Calculated properties

| formula | case | functional | remark | core-level Si 2p binding-energy shift (relative to the same atom without the defect) [eV] | initial-state part of the Si 2p shift (relative to the same atom without the defect) [eV] | final-state (screening) part of the Si 2p shift (relative to the same atom without the defect) [eV] |
|---|---|---|---|---|---|---|
| nitrided SiO2/Si(001) | Si atom (bonded to 1 O at 1.66 Å, 1 S at 2.12 Å and 2 Si at 2.34 to 2.35 Å; bonded to the added S; 1.2 Å into the Si from the interface) at a regular Si-Si bond with added S (charge 0; 0.9 Å into the Si from the interface) in a stack | PBEsol ΔSCF on HSE06 geometries | atoms' shifts narrowly missed their lab check; one small model of the interface; the frozen core made Si's shifts 12% too large in test molecules | 0.33 | 0.20 | 0.13 |